In6Pb (R-3), (14-50) surface by DFT (r2SCAN) -> work function 3.82 eV
Ag3LiO4(001) surface (Cmmm) by DFT (r2SCAN) -> work function 4.32 eV
MnOs (Pmma), (101) surface by DFT (r2SCAN) -> work function 4.22 eV
Mo3W(331) surface (Fm-3m) by DFT (r2SCAN) -> work function 4.24 eV